{"compound": "the reaction SiBr2Cl* → SiBr2* + Cl* on Si-terminated ZrSi2(021) (axes c < a < b)", "method": "RPBE//rev-vdW-DF2", "remark": "not checked against measurements", "surface reaction energy ΔE, each adsorbate in its own cell [eV]": -0.68}
{"compound": "the reaction MoOBr4* → MoBr4* + O* on Mo/N-terminated β-Mo2N(001)", "method": "r2SCAN+rVV10//rev-vdW-DF2", "remark": "this method puts whole depositions too far uphill; may include the slab's own magnetism", "surface reaction energy ΔE, each adsorbate in its own cell [eV]": -0.69}
{"compound": "the reaction RhI* → Rh* + I* on Al/Rh-terminated RhAl(110)", "method": "optB88-vdW//rev-vdW-DF2", "remark": "this method puts whole depositions too far uphill", "surface reaction energy ΔE, each adsorbate in its own cell [eV]": 0.10}
{"compound": "hydrogenated amorphous SiCN with 39 atomic percent hydrogen (simulated as Si36N22C28H54)", "system": "reaction Si-H + H2O → Si-OH + H2 of one molecule with one Si-H bond, attack at Si bearing 1 H, 2 N and 1 C, leaving H attached to 1 Si, at one 1.49 Å bond selected for a low-energy TS", "method": "rev-vdW-DF2 on r2SCAN+rVV10 geometries", "remark": "the same calculation in r2SCAN+rVV10 missed its lab check on reaction energies; the glass is a bond-switching model", "E_products − E_reactants (free molecule and empty glass as reactants, byproduct removed to the gas phase) [eV]": -1.10}
{"compound": "Si2N2O in non-crystalline form", "system": "reaction Si-N + NH3 → Si-NH2 + H-N of one molecule with one Si-N bond, attack at Si bearing 1 O and 3 N, on one 1.87 Å bond picked for its low-lying product, the leaving N shared by 3 Si at 89° and 153° to the bond", "method": "r2SCAN on r2SCAN+rVV10 geometries", "remark": "the same calculation in r2SCAN+rVV10 missed its lab check on reaction energies; a learned potential made the glass", "net reaction energy E_rxn (reference: molecule in vacuum and empty glass matrix, negative values favorable) [eV]": -0.86}
{"compound": "F atom transfer from adsorbed TiF2 to the Al-terminated Al3Ti(110) surface, leaving TiF*", "method": "rev-vdW-DF2", "remark": "this method puts whole depositions too far uphill", "surface reaction energy ΔE, each adsorbate in its own cell [eV]": 0.70}
{"compound": "clean Si(001)-2x1", "system": "reaction SiCl2(g) → SiCl2* (addition to dangling bonds; the Si atom bridges the two sites) at neighbouring atoms of two dimers in one row (bare Si and bare Si), cell cross-section 2.36 nm² parallel to the surface", "method": "rev-vdW-DF2//r2SCAN+rVV10", "remark": "not checked against measurements; a state with two lone dangling bonds may have a lower, spin-polarized form", "energy of reaction, from isolated reactants to product [eV]": -2.20}
{"compound": "reaction Ir(C2H4)2(Cp)* + H* → Ir(C2H4)2* + CpH* on Ir(211)", "method": "rev-vdW-DF2", "remark": "this method puts whole depositions too far uphill", "surface reaction energy ΔE, each adsorbate in its own cell [eV]": -1.76}
{"compound": "methylated amorphous SiO2 as a model for SiOCH, with 2.8 Si–CH3 nm⁻² and 1.4 OH nm⁻²", "system": "reaction C-H* + RuO4 → C-(RuO4·H)*, cell footprint 1.45 nm²", "method": "r2SCAN+rVV10", "remark": "not checked against measurements; one patch of a glass that a learned potential made; the slab may have a lower form", "ΔE_rxn (separated reactants → adsorbed products, surface annealed) [eV]": -1.36}
{"compound": "clean NiAl(110)", "system": "reaction MoCl5 → MoCl4* + Cl* at a full inhibitor layer of aniline (bound by aniline → C6H6N* + ½ H2; 4.3 per nm²), cell footprint 0.92 nm²", "method": "r2SCAN+rVV10", "remark": "not checked against measurements; the inhibitors move aside, over an unknown barrier", "reaction energy with the products still adsorbed, referenced to the separated reactants [eV]": -0.85}
{"compound": "the reaction WH* → W* + H* on W(110)", "method": "r2SCAN+rVV10//rev-vdW-DF2", "remark": "this method puts whole depositions too far uphill", "surface reaction energy ΔE, each adsorbate in its own cell [eV]": -0.36}
{"compound": "reaction Ru(C2H5)Cp(CO)2* + H* → RuCp(CO)2* + C2H6* on Ru(10-15)", "method": "r2SCAN+rVV10//rev-vdW-DF2", "remark": "this method puts whole depositions too far uphill", "surface reaction energy ΔE, each adsorbate in its own cell [eV]": -1.37}
{"compound": "Re(0001) bearing 5.7 terrace Cl per nm²", "system": "etch step *ReCl2 + *Cl → ReCl3(g) (the Re is an adatom, and takes Cl from the terrace), simulation cell with a 1.05 nm² cross-section parallel to the surface", "method": "RPBE//r2SCAN+rVV10", "remark": "not checked against measurements; the open-shell product is less sure", "energy of reaction with the products at infinite separation [eV]": 3.23, "energy change on desorption of the gaseous product [eV]": 2.79, "energy to desorb the gaseous product from its lowest-energy adsorbed form found [eV]": 3.18}
{"compound": "elementary step cyclo[CCCHCHCH]* → cyclo[CCCCHCH]* + H* on ScSi(010) (Sc/Si termination, lattice parameters c < a < b)", "method": "RPBE//rev-vdW-DF2", "remark": "not checked against measurements", "surface reaction energy ΔE, each adsorbate in its own cell [eV]": 0.27}
{"compound": "clean Cu(110)", "system": "reaction BuSH → SBu* + H* (by S-H scission; BuSH = butanethiol), cell footprint 1.08 nm²", "method": "RPBE//r2SCAN+rVV10", "remark": "not checked against measurements", "ΔE_rxn (separated reactants → adsorbed products, surface annealed) [eV]": -0.56}
{"compound": "the reaction SiH3F* → SiH2F* + H* on Si-terminated C49-TiSi2(021) (axes a < c < b)", "method": "optB88-vdW//rev-vdW-DF2", "remark": "not checked against measurements", "surface reaction energy ΔE, each adsorbate in its own cell [eV]": -0.87}